Simulation summary

We ran PET-OMat-S (machine-learned potential) on GaB5N5As (P3m1, #156) (remark: doubtful: it includes the strain energy of another functional's geometry) and found that its E_f is -0.28 eV per atom.

We ran optB88-vdW on WAl (P4/mmm, #123) and found that its E_f is 0.08 eV per atom.

When Ge5C7 (Cm, #8) is calculated with PBEsol, the mean distance d_avg of the 4 nearest atoms from the C site is 1.815 Å.

We ran LDA on Lu3LaB (Pm-3m) and found that its D_calc is 9.300 g/cm^3, its average nearest-neighbor distance ⟨dNN⟩ is 2.674 Å, its a-axis length is 4.939 Å and its mean distance d_avg of the 2 nearest atoms from the Lu site is 2.469 Å.

We ran r²SCAN on Ba2TiZrO6 (P4/mmm, #123) (-2% uniaxial deformation along [100]) and found that its elastic strain energy is 4.831 meV per atom and its uniaxial stress σ (positive in tension) is -5.648 GPa.

When GeY2S4 (I-4m2) is calculated with PET-OMat-S (machine-learned potential), the E_f is -1.49 eV per atom.

We ran PBE on Lu2ScTl9 (P-3m1, #164) and found that its a-axis length is 6.685 Å, its unit-cell parameter c is 8.226 Å, its D_calc is 11.65 g/cm^3 and its average nearest-neighbor distance ⟨dNN⟩ is 3.328 Å.

When InGaAlP3 (P3m1, #156) is calculated with PET-OMAD-S (machine-learned potential), the E_f is -0.36 eV per atom.